Simulation summary

- W replacing In, plus added H, near the interface of an amorphous Al<sub>2</sub>O<sub>3</sub> layer on amorphous In<sub>3</sub>GaZn<sub>2</sub>O<sub>8</sub>, 2.5 Å deep in a-In<sub>3</sub>GaZn<sub>2</sub>O<sub>8</sub>, measured from interface 1: HSE06 (remark: one site in one model; includes a wider rearrangement of the stack; its depth differs with its charge; not checked against measurements) H dissociation energy to interstitial H 5.3 Å into a-In<sub>3</sub>GaZn<sub>2</sub>O<sub>8</sub>, E<sub>F</sub> at the VBM of a-In<sub>3</sub>GaZn<sub>2</sub>O<sub>8</sub> 0.10 eV, H binding energy relative to interstitial H 5.3 Å into a-In<sub>3</sub>GaZn<sub>2</sub>O<sub>8</sub>, positive if bound, E<sub>F</sub> at midgap of a-In<sub>3</sub>GaZn<sub>2</sub>O<sub>8</sub> 0.10 eV, hydrogen binding energy with respect to interstitial H 5.3 Å into amorphous In<sub>3</sub>GaZn<sub>2</sub>O<sub>8</sub> (positive = bound), Fermi level at the conduction-band minimum of amorphous In<sub>3</sub>GaZn<sub>2</sub>O<sub>8</sub> 0.10 eV